Simulation summary

Within DFT-HSE06, the Sr-Ni-Au-Cd compound SrNiAuCd in R3m (on the lattice of SrNiAuZn) (remark: without LO-TO splitting) is found to have a highest phonon wavenumber at q = 0 (without LO–TO splitting) of 232 cm-1.

CrAu2Pd in P4/mmm was studied in DFT-r2SCAN (remark: without LO-TO splitting), where its highest phonon wavenumber at q = 0 (without LO–TO splitting) equals 200 cm-1.

Within DFT-r2SCAN, CaAu2GeS4 in I222 (remark: without LO-TO splitting) is found to have a highest phonon wavenumber at q = 0 (without LO–TO splitting) of 379 cm-1.

Ge6SiC in P3m1 (-0.75% biaxial strain in the (0001) plane) was studied in GFN1-xTB (tight binding) (remark: without LO-TO splitting), where its highest phonon wavenumber at q = 0 (without LO–TO splitting) equals 526 cm-1.

the Sc-Ti-Mo compound ScTiMo4 in F-43m was studied in DFT-HSE06 (remark: without LO-TO splitting), where its highest phonon wavenumber at q = 0 (without LO–TO splitting) equals 334 cm-1.

HfNb3Ti2N6 (hafnium niobium titanium nitride) in P3m1 was studied in DFT-PBEsol (remark: without LO-TO splitting), where its highest phonon wavenumber at q = 0 (without LO–TO splitting) equals 678 cm-1.

YCo3B2 (yttrium cobalt boride) in P6/mmm (at 15 GPa) was studied in HSEsol (remark: without LO-TO splitting), where its highest phonon wavenumber at q = 0 (without LO–TO splitting) equals 682 cm-1.

Sc2SeS in R-3m was studied in DFT-PBEsol (remark: without LO-TO splitting), where its highest phonon wavenumber at q = 0 (without LO–TO splitting) equals 355 cm-1.

the Sc-Nb-Mn compound ScNbMn2 in P4/mmm was studied in DFT-r2SCAN (remark: without LO-TO splitting), where its highest phonon wavenumber at q = 0 (without LO–TO splitting) equals 203 cm-1.

Within PET-OMAD-S (machine-learned potential), the La-Rh-Al compound LaRhAl5 in P4/mmm (remark: without LO-TO splitting) is found to have a highest phonon wavenumber at q = 0 (without LO–TO splitting) of 355 cm-1.

CsAgI2 in P4/nmm was studied in DFT-PBEsol (remark: without LO-TO splitting), where its highest phonon wavenumber at q = 0 (without LO–TO splitting) equals 138 cm-1.

Within DFT-r2SCAN, MgCd3S4 (magnesium cadmium sulfide) in R3m (-1.5% biaxial strain in the (10-10) plane) (remark: without LO-TO splitting) is found to have a highest phonon wavenumber at q = 0 (without LO–TO splitting) of 374 cm-1.

Within DFT-r2SCAN, Pb6S2Se3Te in P2/m (remark: without LO-TO splitting) is found to have a highest phonon wavenumber at q = 0 (without LO–TO splitting) of 205 cm-1.

BaCu2Al3 in P6/mmm was studied in PET-OMAD-S (machine-learned potential) (remark: without LO-TO splitting), where its highest phonon wavenumber at q = 0 (without LO–TO splitting) equals 306 cm-1.

SnGe4 (tin germanide) in Imma (-1.2% biaxial strain in the (100) plane) was studied in DFT-PBEsol (remark: without LO-TO splitting), where its highest phonon wavenumber at q = 0 (without LO–TO splitting) equals 270 cm-1.

Ni2Ga2Sn in P-3m1 (-4.5% biaxial strain in the (0001) plane, other dimensions held) was studied in DFT-r2SCAN (remark: without LO-TO splitting), where its highest phonon wavenumber at q = 0 (without LO–TO splitting) equals 286 cm-1.

Within MACE-MPA-0 (machine-learned potential), Mn3ZnC (manganese zinc carbide) in Pm-3m (+2.4% biaxial strain in the (110) plane) (remark: without LO-TO splitting) is found to have a highest phonon wavenumber at q = 0 (without LO–TO splitting) of 584 cm-1.

Within WC, the Li-Ta-Os-Pb compound LiTaOsPb in F-43m (remark: without LO-TO splitting) is found to have a highest phonon wavenumber at q = 0 (without LO–TO splitting) of 390 cm-1.

Within PET-OMat-S (machine-learned potential), Sc2MnNbO7 (scandium manganese niobium oxide) in Cm (remark: without LO-TO splitting) is found to have a highest phonon wavenumber at q = 0 (without LO–TO splitting) of 892 cm-1.

15R-SiC in R3m (+1.6% uniaxial strain along [11-20], other dimensions held) was studied in non-SCC DFTB (tight binding) (remark: without LO-TO splitting), where its highest phonon wavenumber at q = 0 (without LO–TO splitting) equals 785 cm-1. Experimentally, unstrained SiC (15R, R3m) has a highest zone-centre phonon of 965 cm⁻¹ (Raman).

Within DFT-r2SCAN, Na3Ca3P2Sb in P-62m (on the lattice of Na3Sr3P2Sb) (remark: without LO-TO splitting) is found to have a highest phonon wavenumber at q = 0 (without LO–TO splitting) of 219 cm-1.

Within DFT-r2SCAN, Heusler ZrRu2Sn (+0.5% biaxial strain in the (001) plane) (remark: without LO-TO splitting) is found to have a highest phonon wavenumber at q = 0 (without LO–TO splitting) of 215 cm-1.

BaCaGa in I4mm was studied in DFT-PBEsol (remark: without LO-TO splitting), where its highest phonon wavenumber at q = 0 (without LO–TO splitting) equals 149 cm-1.

Within DFT-r2SCAN, the Ni-Co compound NiCo5 in P2/m (on the lattice of NiCu5) (remark: without LO-TO splitting) is found to have a highest phonon wavenumber at q = 0 (without LO–TO splitting) of 255 cm-1.